Task: estimate the DFT-r2SCAN result for Cu4W3MoO16 (P1).
Answer: nearest-neighbour Mo–O distance 1.76 Å, nearest-neighbour W–O distance 1.77 Å and nearest-neighbour Cu–O distance 1.93 Å

Q: What does r2SCAN+rVV10 shifted to the HSE06 gap give for IrTe8I5 (P-1)?
A: The refractive index (589 nm, nearly ⊥ bc plane) is 4.70, the RI at 589 nm (vibration direction 39° from b) is 4.65 and the principal index of refraction at λ = 589 nm with vibration direction 27° from c is 5.36.

Task: estimate the DFT-r2SCAN result for Ag5ZnGa6 (C2/m).
Answer: ħω_p 8.10 eV, rms band velocity at the Fermi level 11.7 ×10⁵ m/s, ρ0λ product 9.17 ×10⁻¹⁶ Ω m², minimum plasma frequency 6.90 eV, maximum plasma frequency 8.74 eV and ρλ product along the best axis 8.07 ×10⁻¹⁶ Ω m²

Task: estimate the DFT-r2SCAN result for VCoIrZn (F-43m).
Answer: volume 12.8 Å³/atom

Task: estimate the DFT-r2SCAN result for Zn11InGa (C2/m).
Answer: volume 16.2 Å³/atom

Task: estimate the DFT-r2SCAN result for Hf2Ti3TaN6 (C2/m).
Answer: width of the hyperbolic region 0.00 eV and interband ε2 averaged over 800–2500 nm 24

Q: What does DFT-r2SCAN give for LaAgAl3 (Cmcm)?
A: The real permittivity ε′ at 633 nm is -2.2 and the dielectric loss factor ε″ at 633 nm wavelength is 24.

Q: What does DFT-r2SCAN give for Ca3Ga2Al4 (C2/m)?
A: The nearest-neighbour Ga–Al distance is 2.56 Å and the nearest-neighbour Ca–Al distance is 3.11 Å.